Computed values

near-interface oxygen vacancy in a-SiO₂/a-InGaZnO₄, structural model 2, 3.2 Å into the amorphous InGaZnO4 from interface 1 by r2SCAN (remark: one site in one model; one charge is only metastable; the glass itself may hold the carrier; a nearby site is lower; a lower state of another sort isn't counted; a lower structure may be missing; the same calculation in HSE06 missed its lab check) -> +2/+1 trap level above the valence band edge of amorphous InGaZnO₄ 1.61 eV
an O vacancy with added 2 H near the interface of amorphous Al2O3 on amorphous InGaZnO4, 1.2 Å into the amorphous Al2O3 from interface 1 by HISS (remark: one site in one model; one charge is only metastable; the passivant doesn't stay bonded at the defect; includes a wider rearrangement of the stack; an unsure charge correction; its depth differs with its charge; the same calculation in HSE06 missed its lab check) -> +4/+3 trap level above the valence band edge of amorphous InGaZnO₄ 4.13 eV